First-principles data

We ran r²SCAN on the (110) surface of chalcopyrite MgSiAs<sub>2</sub> (I-42d) (remark: on (110), next to As and Mg) and found that its energy of H2's fragments side by side in r2SCAN is 0.76 eV.
We ran r²SCAN on the (0001) surface of Zr<sub>2</sub>AlC MAX phase (remark: on the Zr side of (0001), next to Zr) and found that its energy of H2's fragments side by side in r2SCAN is -2.57 eV.
We ran r²SCAN on the (31-1) surface of Ba<sub>2</sub>Ti<sub>3</sub>O<sub>8</sub> (C2/m) (remark: on (31−1), nearest to Ba and O) and found that its energy of H2's fragments side by side in r2SCAN is 0.78 eV.
When the (0001) surface of YIr3 (R-3m) is calculated with r²SCAN (remark: on (0001), next to Ir and Y), the energy of H2's fragments side by side in r2SCAN is -2.16 eV.